First-principles data

crystal & space group & theory & magnetic moment [μB per atom] \\
\hline
HfCrCo & Amm2 & DFT (r2SCAN) & 0.70 \\